First-principles data

Task: estimate the r²SCAN result for LiPtBi (space group F-43m).
Answer: formation energy per atom -0.47 eV/atom

Task: estimate the an optimally tuned hybrid with spin-orbit coupling result for BaGeN2 (space group Cmce).
Answer: theoretical band-gap energy 3.61 eV

When CdIn2S4 (Fd-3m) is measured, the highest zone-centre phonon is 374 cm⁻¹ (spinel, 76 K, A1g, Raman).
Task: estimate the r²SCAN result for cadmoindite (cadmium indium sulfide).
Answer: maximum zone-center phonon frequency without the nonanalytic correction 358 cm⁻¹, position of the strongest IR band 211 cm⁻¹, IR intensity ratio I_max/ΣI 76 %, integrated intensity of the strongest infrared band 2145 km/mol per formula unit and volume-normalized sum of all IR mode intensities 17.37 km/mol per Å³

Task: estimate the r²SCAN result for NbBO4 (space group I-4).
Answer: formation energy per atom -2.64 eV/atom

Task: estimate the r²SCAN result for Mg₃O₁₂Si₃Tb₂ (space group Iba2).
Answer: crystal density 5.16 g/cm3 and energy relative to competing phases 9 meV atom⁻¹

Q: What does r²SCAN give for α-sodium hexafluoroarsenate (gap: own, wavelength: 589, thickness: 500)?
A: The theoretical absorption onset relative to the band gap is 0.49 eV, the theoretical E_P at the smallest direct gap is 0.00 eV, the variation of the optical absorption onset with polarisation is 0.06 eV, the optical absorption coefficient α at 589 nm is 0.00 per μm, the photovoltaic efficiency limit for an absorber thickness of 500 nm is 0.0 % and the real part of the complex refractive index at 589 nm is 1.41.

Task: estimate the r2SCAN+rVV10 result for O₄Ra₂Ti (space group Cmcm) (remark: with a line 88% as strong at 252 cm⁻¹).
Answer: position of the strongest Raman peak between 120 and 400 cm⁻¹ 301 cm⁻¹

Q: What does PBEsol, quasi-harmonic to first order give for CdMg₂Pb₂Pd₅ (space group I4/m)?
A: The direction-averaged linear CTE at 300 K from PBEsol is 18.6 10⁻⁶/K, the PBEsol Grüneisen parameter γ at 300 K is 2.67 and the PBEsol temperature derivative of pressure at constant volume at 300 K is 6.24 MPa/K.